DFT results

1. calcium ferrite (CaFe2O4), at 300 K: r2SCAN+U median mean free path of heat-carrying phonons 26 nm, median heat-carrier speed 3.9 km s⁻¹, median lifetime of heat-carrying phonons 5.5 ps
2. InSe2O5F in C2221, at 300 K: DFT-r2SCAN median mean free path of heat-carrying phonons 22 nm, median heat-carrier speed 2.0 km s⁻¹, median lifetime of heat-carrying phonons 10 ps
3. monoclinic ordered Ga0.25Al0.75N in Pm, at 600 K: DFT-r2SCAN median mean free path of heat-carrying phonons 160 nm, median heat-carrier speed 5.2 km s⁻¹, median lifetime of heat-carrying phonons 30 ps
4. orthorhombic La4O4S3 in Amm2, at 300 K: DFT-r2SCAN median mean free path of heat-carrying phonons 39 nm, median heat-carrier speed 2.5 km s⁻¹, median lifetime of heat-carrying phonons 15 ps
5. orthorhombic La4Ga6O15 in Ima2, at 300 K: DFT-r2SCAN median mean free path of heat-carrying phonons 7.5 nm, median heat-carrier speed 2.2 km s⁻¹, median lifetime of heat-carrying phonons 2.6 ps
6. α-Fe2O3 in R-3c, at 600 K: r2SCAN+U median mean free path of heat-carrying phonons 22 nm, median heat-carrier speed 4.1 km s⁻¹, median lifetime of heat-carrying phonons 5.2 ps
7. orthorhombic Ru7IrO16 in Immm, at 300 K: DFT-r2SCAN median mean free path of heat-carrying phonons 190 nm, median heat-carrier speed 4.0 km s⁻¹, median lifetime of heat-carrying phonons 40 ps
8. orthorhombic FePdPt2O6 in Cmmm, at 300 K: r2SCAN+U median mean free path of heat-carrying phonons 120 nm, median heat-carrier speed 3.1 km s⁻¹, median lifetime of heat-carrying phonons 31 ps
9. rhombohedral Mg3MoO6 in R-3, at 300 K: DFT-r2SCAN median mean free path of heat-carrying phonons 21 nm, median heat-carrier speed 3.9 km s⁻¹, median lifetime of heat-carrying phonons 4.2 ps
10. monoclinic Ca2Ta2O7 in C2/m, at 300 K: DFT-r2SCAN median mean free path of heat-carrying phonons 44 nm, median heat-carrier speed 2.7 km s⁻¹, median lifetime of heat-carrying phonons 15 ps
11. monoclinic KYSiS4 in P21, at 600 K: DFT-r2SCAN median mean free path of heat-carrying phonons 6.4 nm, median heat-carrier speed 2.4 km s⁻¹, median lifetime of heat-carrying phonons 2.3 ps
12. monoclinic ordered RhTeI0.5Br0.5 in Cm, at 300 K: r2SCAN+rVV10 median mean free path of heat-carrying phonons 40 nm, median heat-carrier speed 1.9 km s⁻¹, median lifetime of heat-carrying phonons 18 ps